Q: What does HSE06 hybrid DFT give for the complex formed by a zirconium-on-aluminum substitution and a zinc-on-aluminum substitution (ZrAl–ZnAl) in wurtzite AlN [P6$_3$mc] (charge +1, spin 1/2, about Cs symmetry, nucleus: N with 3 Al at 1.85 to 1.88 Å and 1 Zn at 1.96 Å, 3.3 Å from the atom with the most spin, mean of 2 alike)?
A: The isotropic ¹⁴N hfcc is 2.24 MHz, the dipolar hyperfine coupling T of ¹⁴N (A∥ = A$_{iso}$ + 2T) is 3.01 MHz, the quadrupolar coupling constant C$_Q$ for nitrogen-14 is 1.05 MHz, the η$_Q$ is 0.40, the N↑ − N↓ in the atom's Voronoi cell is 0.055 electrons and the integrated s spin density inside the atomic PAW sphere is 0.002 electrons.